DFT results

molybdenum trisulfide in Imma, -2% biaxial strain in the (001) plane / CHGNet 0.3.0 (machine-learned potential) (remark: without LO-TO splitting) / highest optical phonon frequency at Γ 492 cm^-1